DFT results

r2SCAN ΔSCF on r2SCAN+rVV10 geometries predicts that a surface N atom (bonded to H and 2 Si; donating an H bond to N; level with the adsorbate-free surface's top heavy atom) beside reacted Hf(NMe2)4 (split into C6H17HfN3 (on N and Si), H (on N) and C2H6N (on Si)) on bare β-Si₃N₄ (101̄0) surface (at a coverage of 0.76/nm²) (remark: its lab check passed, but had no case like this; other products may be lower) has a N 1s BE (vs. E_vac of the adsorbate-free surface, one-point calibration to experiment) of 403.31 eV, a N 1s binding energy shift relative to the substrate peak of -0.20 eV, a N 1s CLS in the initial-state approximation, relative to the substrate peak of -0.47 eV and a N 1s XPS shift due to final-state effects, measured from the substrate's own peak of 0.27 eV.
r2SCAN ΔSCF on r2SCAN+rVV10 geometries predicts that an N atom (bonded to H, N and C) of intact adsorbed benzotriazole on pristine monoclinic HfO₂(1̄11) (at a coverage of 0.76/nm²) (remark: its lab check passed, but had no case like this; at best metastable, as a reacted form is lower) has a N 1s BE (vs. E_vac of the adsorbate-free surface, one-point calibration to experiment) of 407.71 eV.